Compound; Symmetry; Functional; Remark; Computed energy band gap [eV]; experiment
MnFe6H; I4/mmm, no. 139; r2SCAN meta-GGA; -; 0.00; -
ZrTa2O6; P42/mnm, no. 136; HSE06 hybrid DFT; -; 0.89; -
Cr2CoNi2Be20Al5; I-4m2, no. 119; r2SCAN meta-GGA; -; 0.00; -
LaAl3Te6; P4/ncc, no. 130; r2SCAN+rVV10; -; 1.60; -
Li5Al2CrNb2O10; R-3m, no. 166; HSE06 hybrid DFT; -; 2.77; -
KFeO2; Pbca, no. 61; r2SCAN+U; -; 3.64; -
ordered PrMn2Ge0.25Si0.75C; P4mm, no. 99; r2SCAN meta-GGA; 4f levels left out; 0.00; -
CoMnIn2O6; Pm; r2SCAN+U; -; 0.00; -
AgCuSb2Te2S2; Pmn21, no. 31; vdW-DF3-opt2; -; 0.90; -
Sc6Zr3Ru4Cd2Zn3; P-3m1, no. 164; r2SCAN+rVV10; -; 0.00; -
FeNiSi4; P4/mmm, no. 123; r2SCAN meta-GGA; -; 0.00; -
Mo7C2; I4/mmm, no. 139; r2SCAN meta-GGA; -; 0.00; -
double perovskite LiNd2OsO6; -; HSE06 hybrid DFT; 4f levels left out; 2.43; -
Li2BeO2; P42/nmc; HSE06 hybrid DFT; -; 7.20; -
Ga2Sn2O3; P1, no. 1; r2SCAN+rVV10; -; 0.00; -
MgBe2P2; P-3m1, no. 164; HSE06 hybrid DFT; -; 1.29; -
ScAl2Mo3O9; P-3, no. 147; r2SCAN+U; -; 3.45; -
MoN2; P63/mmc, no. 194; r2SCAN meta-GGA; -; 1.20; -
Ag2TaSbO6; Imm2, no. 44; HSE06 hybrid DFT; -; 2.23; -
Cu2ZnFeAl3Te8; Cmm2; HSE06 hybrid DFT; -; 1.07; -
Y4Mn3Co3Al2; C2/m, no. 12; r2SCAN meta-GGA; -; 0.00; -
Ca2Si; P-62m; HSE06 hybrid DFT; -; 0.37; Ca2Si (Pnma): band gap 0.9 eV (298 K)
Mg5Sn3Ge2P10; I-4; HSE06 hybrid DFT; -; 2.28; -
Ga4Se3S; P3m1; r2SCAN+rVV10; -; 1.53; -